Calculated properties

Formula & Space group & Theory & Formation enthalpy [eV atom⁻¹] \\
\hline
Ba2ZrHfO6 & P4/mmm & r²SCAN & -3.63 \\
S1 Se1 Zn2 & R3m, #160 & GGA-PBE & -0.74 \\
Co2 Ho3 Si3 & Cmcm, #63 & GGA-PBE & -0.76 \\
Cs2SnCdCl6 & P4/mmm & LDA & -1.65 \\